Calculated properties

- F at the [-111] Σ13 (431) symmetric tilt grain boundary in fcc Cu, preferred interstitial site, areal solute density 1/0.98 nm⁻²: r2SCAN (remark: this method missed its lab check) segregation energy relative to a substitutional site in bulk Cu (negative = favorable segregation) -1.11 eV